Simulation summary

| Crystal | System | Theory | Remark | Result |
|---|---|---|---|---|
| tetragonal polymorph of ZrO$_2$ (P42/nmc) with 9.38% of its cation sites taken by La and 9.38% by V | zero external stress, random alloy modelled by one Zr$_{26}$La$_3$V$_3$O$_{64}$ SQS | r2SCAN+rVV10 | the tetragonal cell is distorted, and is tetragonal only on average | mean Born charge of lanthanum 4.34 e; mean Born charge of zirconium 5.47 e; mean Born charge of vanadium 4.92 e; mean Born charge of oxygen -2.66 e |
| monoclinic (P21/c) Hf0.5Zr0.5O2 with La on 6.25% of the cation sites and W on 3.12% of the cation sites | stress-free, one quasi-random Zr15Hf14La2WO64 cell | r2SCAN+rVV10 | - | mean Born charge of lanthanum 4.33 e; mean Born charge of hafnium 5.22 e; mean Born charge of zirconium 5.29 e; mean Born charge of tungsten 6.67 e; mean Born charge of oxygen -2.62 e |
| tetragonal polymorph of HfO$_2$ (P42/nmc) with 9.38% of its cation sites taken by La and 9.38% by V | zero external stress, random alloy modelled by one Hf$_{26}$La$_3$V$_3$O$_{64}$ SQS | r2SCAN+rVV10 | the tetragonal cell is distorted, and is tetragonal only on average | mean Born charge of lanthanum 4.32 e; mean Born charge of hafnium 5.30 e; mean Born charge of vanadium 4.90 e; mean Born charge of oxygen -2.58 e |
| polar Pca2₁ HfO$_2$ with cation-site fractions of 6.25% La and 6.25% P | zero external stress, random alloy modelled by one Hf$_{28}$La$_2$P$_2$O$_{64}$ SQS | r2SCAN+rVV10 | the polar phase is strongly distorted | mean Born charge of lanthanum 4.30 e; mean Born charge of hafnium 5.17 e; mean Born charge of phosphorus 3.97 e; mean Born charge of oxygen -2.52 e |